Simulation summary

Formula, Space group, System, Method, Remark, Lattice thermal conductivity at 300 K with defect scattering from the mass difference only [W/(m K)]
4H-SiC, P63mc, "Pt on C's site, 4H polytype, quasi-cubic (k) C site, charge +2, no free-carrier scattering, 1e20 defects/cm³, averaged over directions", r2SCAN + T-matrix and Boltzmann transport, this method missed its lab check on dopants that give free carriers, 131